Simulation summary

Formula  Symmetry  Case  Functional  net magnetization [μ_B/atom]
MoFeRhNi (100) surface  I-4m2  5.5-Å-thick slab  r2SCAN  0.7